Task: estimate the r2SCAN result for the (101) surface of Ti4CrGe3 (I4/mcm) (4.4 Å film).
Answer: density of states within about 0.2 eV of the Fermi energy 1.022 states/eV per atom